Simulation summary

a-HfSiO4, reaction Si-O + HBr → Si-Br + H-O of one molecule with one Si-O bond, at a representative 1.63 Å Si–O bond, attacked Si coordinated by 4 O, leaving O by 1 Si and 1 Hf, Si–O–Hf angle 137° by PBE0-D3(BJ) on r2SCAN+rVV10 geometries (remark: a learned potential made the glass) -> computed electronic gap of the cell at k = 0 before the gas molecule enters 6.71 eV
amorphous WO3, reaction W-O + H2O → W-OH + H-O of one molecule with one W-O bond, at one 1.84 Å bond picked for a low product, with the attacked W bonded to 4 O, and the leaving O to 2 W at an angle of 122° to the bond by PBE0-D3(BJ) on r2SCAN+rVV10 geometries (remark: a learned potential made the glass; its cells are open ones, with large voids) -> computed electronic gap of the cell at k = 0 before the gas molecule enters 4.51 eV, computed cell bandgap at the Γ point with the molecule adjacent, prior to reaction 4.52 eV, computed supercell bandgap at the Γ point in the transition state 4.50 eV, computed supercell band gap at Γ in the product state 4.62 eV
amorphous MgSiO3, reaction Si-O + H2 → Si-H + H-O of one molecule with one Si-O bond, at one 1.63 Å bond picked as typical, with the attacked Si bonded to 4 O, and the leaving O to 1 Si and 2 Mg at angles of 117° and 125° to the bond by PBE0-D3(BJ) on r2SCAN+rVV10 geometries (remark: a learned potential made the glass) -> computed electronic gap of the cell at k = 0 before the gas molecule enters 6.43 eV, computed cell bandgap at the Γ point with the molecule adjacent, prior to reaction 6.46 eV, computed supercell band gap at Γ in the product state 6.57 eV
a-Nb2O5, reaction Nb-O + H2S → Nb-SH + H-O of one molecule with one Nb-O bond, for one 3.39 Å Nb–O bond chosen for its low-energy transition state, attacked Nb coordinated by 5 O, leaving O by 2 Nb, Nb–O–Nb angles 113° and 134° to that bond by PBE0-D3(BJ) on r2SCAN+rVV10 geometries (remark: a learned potential made the glass; the attacked bond doesn't fully break; a higher saddle may lie on the way) -> computed supercell bandgap at the Γ point in the transition state 4.29 eV